NpFe2Si2 (I4/mmm) / SCAN+rVV10 / density of states within about 0.2 eV of the Fermi energy 0.668 states/eV per atom / DOS spin polarization near EF 36.32 % / maximum site-projected spin moment 3.032 μ_B
TiMo₂Cu (P4mm) / LAK / density of states within about 0.2 eV of the Fermi energy 0.950 states/eV per atom / mean magnitude of the group velocity on the Fermi surface 2.377 10⁵ m/s
W₃SeS (Cmcm), lattice fixed to that of Nb₃SeS / r2SCAN (remark: doubtful) / density of states within about 0.2 eV of the Fermi energy 0.907 states/eV per atom
VGe₂ (vanadium digermanide) (I4/mmm) / MS-PBEl / density of states within about 0.2 eV of the Fermi energy 0.423 states/eV per atom / mean magnitude of the group velocity on the Fermi surface 4.982 10⁵ m/s
LaCoSi2 (Cmcm), on the lattice of LaRhSi2 / r2SCAN / density of states within about 0.2 eV of the Fermi energy 0.576 states/eV per atom
TiFeO₃ (R3̄m), lattice fixed to that of TiRuO₃ / PBEsol+U / density of states within about 0.2 eV of the Fermi energy 1.090 states/eV per atom / DOS spin polarization near EF 13.83 % / maximum site-projected spin moment 3.914 μ_B [measured: unstrained TiFeO3 (R-3): ordered moment = 4 μB (for Fe, approximate, neutron diffraction)]
V₂Ir₃Zn (P4/mmm), under 3 GPa / LDA / density of states within about 0.2 eV of the Fermi energy 0.885 states/eV per atom
Hf₂VAl (P4/mmm), lattice fixed to that of Hf₂VIn / TASK (remark: doubtful: the cells may be in different spin or electronic states, so their differences needn't come from the stated change) / density of states within about 0.2 eV of the Fermi energy 0.344 states/eV per atom / mean magnitude of the group velocity on the Fermi surface 4.164 10⁵ m/s
CoPt₇ (I4/mmm) / PBEsol / density of states within about 0.2 eV of the Fermi energy 1.381 states/eV per atom / DOS spin polarization near EF -22.50 % / maximum site-projected spin moment 2.022 μ_B
CeCu₂Pb₂ (I4/mmm) / LDA / density of states within about 0.2 eV of the Fermi energy 2.656 states/eV per atom / DOS spin polarization near EF 86.18 % / maximum site-projected spin moment 0.836 μ_B
RuB2-type osmium diboride / PBEsol+SOC / density of states within about 0.2 eV of the Fermi energy 0.208 states/eV per atom
MgZrFeGe₂ (C2/m) / HSE06 / density of states within about 0.2 eV of the Fermi energy 0.400 states/eV per atom
Cd₂Zn₃Ga₃ (R32), ε_biax = +3% in the (0001) plane / optB88-vdW (remark: doubtful) / density of states within about 0.2 eV of the Fermi energy 0.367 states/eV per atom
TaRh (Cmmm) / SOGGA (remark: doubtful: the average over energy may be far from the value at the Fermi level itself, and can even change the other way) / density of states within about 0.2 eV of the Fermi energy 0.812 states/eV per atom
W₂RuNi (P4/mmm) / HSE06 / density of states within about 0.2 eV of the Fermi energy 0.358 states/eV per atom / mean magnitude of the group velocity on the Fermi surface 7.596 10⁵ m/s
2H-niobium diselenide (P6₃/mmc), uniaxially strained by +1% along [112̄0] / rVV10 / density of states within about 0.2 eV of the Fermi energy 1.018 states/eV per atom / strain energy 0.757 meV per atom / σ (uniaxial, tension positive) 1.067 GPa
A15 Ta₃Au (Pm3̄n) / TPSS / density of states within about 0.2 eV of the Fermi energy 1.492 states/eV per atom
NbMo₂S₄ (C2/m) / HSE06 / density of states within about 0.2 eV of the Fermi energy 0.162 states/eV per atom
TaNbZn6 (P4/mmm) / HSE06 / density of states within about 0.2 eV of the Fermi energy 0.277 states/eV per atom
ordered Hf₃Zr₀.₅Ti₀.₅As (P4/mmm) / AM05 / density of states within about 0.2 eV of the Fermi energy 1.017 states/eV per atom
fluorite-type PtSn₂, +1.5% biaxial strain in (111), no Poisson relaxation / r2SCAN+SOC / density of states within about 0.2 eV of the Fermi energy 0.333 states/eV per atom / mean magnitude of the group velocity on the Fermi surface 8.489 10⁵ m/s / strain energy 7.081 meV per atom / average in-plane stress (tensile positive) 3.237 GPa
BaCoGa₆ (P4/mmm), under 10 GPa / r2SCAN / density of states within about 0.2 eV of the Fermi energy 0.414 states/eV per atom
SrCuF₆ (R3̄m) / r2SCAN / density of states within about 0.2 eV of the Fermi energy 0.300 states/eV per atom / DOS spin polarization near EF 99.15 % / maximum site-projected spin moment 0.628 μ_B
Sc4IrCoNi2 (R-3m) / r2SCAN / density of states within about 0.2 eV of the Fermi energy 0.595 states/eV per atom
Pd₆Si (P4/mmm), under 4 GPa / HSE06 / density of states within about 0.2 eV of the Fermi energy 0.310 states/eV per atom
MoRu6 (C2/m), -1.6% biaxial strain in the (001) plane / r2SCAN / density of states within about 0.2 eV of the Fermi energy 0.998 states/eV per atom / strain energy 12.56 meV per atom / average in-plane stress (tensile positive) -9.217 GPa
TaCu₂Al₅ (I4/mmm) / r2SCAN / density of states within about 0.2 eV of the Fermi energy 0.350 states/eV per atom / Hill shear modulus 57.66 GPa / Hill-averaged Young's modulus 151.1 GPa / elastic stiffness c11 216.9 GPa / elastic stiffness c12 77.37 GPa / elastic stiffness c13 123.4 GPa
Bi2Te3-type indium(III) telluride (R3̄m), under +6.75% shear between [11̄00] and [112̄0] / rVV10 / density of states within about 0.2 eV of the Fermi energy 0.346 states/eV per atom / strain energy 9.168 meV per atom / shearing stress 1.319 GPa
Sc₂CoGa (P4/mmm) / LDA / density of states within about 0.2 eV of the Fermi energy 0.661 states/eV per atom / mean magnitude of the group velocity on the Fermi surface 3.739 10⁵ m/s / Hill shear modulus 43.86 GPa / Hill-averaged Young's modulus 116.5 GPa / elastic stiffness c11 157.8 GPa / elastic stiffness c12 100.3 GPa
Fe₅Sn (Cmmm) / r2SCAN / density of states within about 0.2 eV of the Fermi energy 0.572 states/eV per atom / DOS spin polarization near EF -44.22 % / maximum site-projected spin moment 2.829 μ_B
h-TiAl₂, under +2.25% shear between [001] and [010] / v2-sregTM / density of states within about 0.2 eV of the Fermi energy 0.433 states/eV per atom
K₂CrCl₂Br₂ (I4/mmm) / r2SCAN / density of states within about 0.2 eV of the Fermi energy 0.148 states/eV per atom / DOS spin polarization near EF 100 % / maximum site-projected spin moment 3.809 μ_B